Calculations on Mg4Ni5Sb4 in R3m with DFT (r2SCAN) (remark: metallic, and in good metals electrons carry most of the heat) yield a Pugh ratio (K/G) of 1.98, a vl of 5.04 km s⁻¹, a transverse speed of sound of 2.77 km s⁻¹, an average elastic wave velocity vm of 3.09 km s⁻¹, a Debye temperature TD of 357 K and a minimum lattice thermal conductivity κ_min of 0.89 W m⁻¹ K⁻¹.
Calculations on Mg2Al2Te5 in P-3m1 with r²SCAN+rVV10 yield a formation enthalpy of -0.73 eV per atom.
With DFT (r2SCAN), we obtain for Y4CoAg in F-43m a formation enthalpy of -0.13 eV per atom.
Calculations on CoGa4 in Im-3m with DFT (r2SCAN) yield an on-site magnetic moment m_Co of 0.93 μB.
With DFT (r2SCAN), we obtain for Y2Pd3AuSn4 in P-4m2 an average Y Bader charge of 1.76 e, an average Pd Bader charge of -1.02 e, an average Au Bader charge of -0.99 e and an average Sn Bader charge of 0.13 e.
Calculations on Ta3WB4 in Amm2 with DFT (r2SCAN) yield an elastic modulus c11 of 593 GPa, an elastic modulus c12 of 200 GPa, an elastic modulus c13 of 165 GPa, an elastic modulus c22 of 542 GPa, an elastic modulus c23 of 187 GPa and an elastic modulus c33 of 597 GPa.
Calculations on Y4Zr3O12 in P-1 with DFT (r2SCAN) yield an elastic shear modulus of 81.3 GPa, an elastic modulus (E) of 210 GPa, a Poisson's ratio of 0.29, a D_calc of 5.41 g/cm³, a bulk modulus (K) of 167 GPa and a universal anisotropy index A^U of 0.26.
With DFT (r2SCAN), we obtain for BaHf2O5 in C2/m an average Ba Bader charge of 1.62 e, an average Hf Bader charge of 2.65 e and an average O Bader charge of -1.39 e.
With r²SCAN+rVV10, we obtain for Ca3PdSn3Bi2 in P-62m a NN Pd–Sn separation of 2.85 Å, a NN Ca–Pd separation of 3.10 Å and a NN Sn–Bi separation of 3.21 Å.
With r²SCAN+U+rVV10, we obtain for alpha-VTeO4 a formation enthalpy of -1.82 eV per atom.
With r²SCAN+U shifted to the HSE06 gap, we obtain for MnInF4 in P-1 a n (λ = 589 nm, E at 43° to c) of 1.74, a refractive index at 589 nm for light polarized at 50° to b of 1.77 and a refractive index at 589 nm in a direction 48° from the a axis of 2.08.
With DFT (r2SCAN), we obtain for Ir2AlB2 in I4/mmm an interband part of Im ε(ω) at a photon energy of 3 eV of 12 and an interband part of Im ε(ω) at a photon energy of 5 eV of 11.
With r²SCAN+rVV10 shifted to the HSE06 gap, we obtain for Cs2LiIrBr6 in P-3m1 a long-wavelength refractive index of 1.93, an optical dielectric constant of 3.73, a refractive index at 589 nm of 1.99, a static electronic birefringence of 0.005, an optical anisotropy Δn (589 nm) of 0.008 and an Abbe number of 22.
With DFT (r2SCAN), we obtain for VCoGa in P6_3/mmc an interband part of Im ε(ω) at a photon energy of 3 eV of 13 and an interband part of Im ε(ω) at a photon energy of 5 eV of 8.2.
Calculations on PtCu3 in I4/mmm with DFT (r2SCAN) yield a lightness (L*) of 84, a color coordinate a* of 0.00, a CIE b* of 5 and a C* of 5.
Calculations on Mg14MnAl in P-6m2 with DFT (r2SCAN) yield an average Mg Bader charge of 0.62 e, an average Mn Bader charge of -3.93 e and an average Al Bader charge of -3.23 e.